DFT results

BiAsTe₃ [C2/m, no. 12] / r2SCAN+D4+SOC / volume 32.3 Å³/atom
Ti4SnSiC2 [P-6m2], -0.5% uniaxial strain along [11-20] / DFT-r2SCAN / volume 13.8 Å³/atom
PdPtSi₄ [R3̄m, no. 166] / DFT (LDA) / volume 15.8 Å³/atom
Nb₂FeLaO₇Br [P4/mmm, no. 123] / DFT-r2SCAN / volume 15.0 Å³/atom
NbSc₂As₃ [I4/mmm, no. 139] / DFT-r2SCAN / volume 19.5 Å³/atom
Cd2SnSe3S [Cm], Cm order with 50% unlike pairs / DFT-r2SCAN / volume 28.2 Å³/atom
Cd₆ZnBa [P4/mmm, no. 123], +1% isotropic strain within the (110) plane / DFT (LDA) / volume 23.8 Å³/atom
HfCaN₂ [Pmmn, no. 59] / PET-OMat-S (machine-learned potential) / volume 15.9 Å³/atom